crystal & space group & case & method & remark & result \\
\hline
B1 MgO & - & sulfur at the oxygen position (S_O), charge +1, spin 1/2, about D2h symmetry, nucleus: Mg with 6 O at 2.10 to 2.11 Å, 3.63 Å from the atom with the most spin, mean of 4 alike & PBEsol on HSE06 geometries & - & C_Q(²⁵Mg) -0.26 MHz; net spin within the atom's Voronoi cell -0.001 electrons \\
h-BN & - & complex of magnesium at the boron position and carbon at the nitrogen position (Mg_B–C_N), at the measured lattice, charge +1, spin 1/2, about Cs symmetry, nucleus: Mg with 3 N at 2.01 to 2.10 Å and 1 C at 2.10 Å, part of the defect, 2.01 Å from the atom with the most spin & HSE06 & - & C_Q(²⁵Mg) -13.5 MHz; asymmetry parameter of the electric-field-gradient (EFG) tensor 0.15; net spin within the atom's Voronoi cell 0.007 electrons; s-orbital spin population in the atom's PAW sphere -0.003 electrons; integrated p spin density inside the atomic PAW sphere 0.002 electrons; N_d↑ − N_d↓ in the atom's PAW sphere 0.004 electrons \\
o-HfO₂ & #29 & complex of tantalum at the hafnium position and magnesium at the hafnium position (Ta_Hf–Mg_Hf), charge 0, spin 1/2, about C1 symmetry, nucleus: Mg with 7 O at 2.10 to 2.44 Å, part of the defect, 2.1 Å from the atom with the most spin & DD-PBE0 on HSE06 geometries & this charge is never the stable one; the electron may be partly the host's own & C_Q(²⁵Mg) 8.44 MHz; net spin within the atom's Voronoi cell -0.004 electrons \\